Computed values

Task: estimate the MACE-MPA-0 (machine-learned potential) result for NbTaO5 (space group P21/m).
Answer: heat of formation -2.88 eV per atom